Calculated properties

- PaMnAl (Imma): r²SCAN V/N 18.1 A^3/atom
- Sr$_{2}$YBiSe$_{5}$ (C2): r²SCAN V/N 30.7 A^3/atom